crystal & symmetry & system & functional & remark & result \\
\hline
kesterite Cu$_2$BeSnSe$_4$ & - & (112) surface plane & r2SCAN & may be polar & E$_{surf}$ 0.46 J/m2 \\
Ta$_4$Mn$_3$Os & #47 & - & r2SCAN & - & bulk modulus 269 GPa \\
Ni3AlO6 & P-3m1 & - & PBEsol+DMFT at 600 K, paramagnetic & - & largest unscreened (instantaneous) local moment along one axis within DMFT 1.89 μ_B; max. long-lived local moment m$_z$ (DMFT, PM phase) 1.85 μ_B; calculated energy gap of the paramagnetic state from dynamical mean-field theory 0.0 eV \\
C$_{15}$H$_8$O$_2$NF$_3$ & #9 & (201) surface plane & r2SCAN+rVV10 & - & E$_{surf}$ 0.16 J/m2 \\
PbBiSe$_2$Br & #12 & - & HSE06 & - & cell volume per atom 32.5 Å3/atom \\
BaNi$_2$P$_2$ & #139 & - & r2SCAN & - & total magnetic moment per atom 0.00 Bohr magnetons per atom \\
Zr$_3$Ti$_2$Ga$_3$ & #193 & - & r2SCAN & - & calculated density 6.43 g cm⁻³; E$_{hull}$ (compound itself excluded from the hull) -8 meV atom⁻¹; cohesive energy 4.96 eV per atom; electronic DOS g(E$_F$) 0.62 per eV per atom \\
A15 Nb3Ga & Pm-3n & (211) surface & PBEsol & - & work function Φ 3.98 eV \\